Computed values

HSE06@PBE run on 4H-SZn, +2.4% equibiaxial strain in (0001) finished: calculated smallest direct gap = 2.940 eV; vs experiment: unstrained SZn (4H, P63mc): band gap 3.85 eV
PBE run on BaIPSr [#160] finished: mean electron mass = 0.51 m_e